Calculated properties

[PBE+U] rhombohedral Cr2Co2BaO8 (space group R-3): largest atomic spin magnetic moment = 2.040 μ_B
[LDA] orthorhombic ordered Ba0.5Ca0.5TiO3 (space group Amm2), -1.5% biaxial strain in the (001) plane, other dimensions held: electron band mass = 0.60 m₀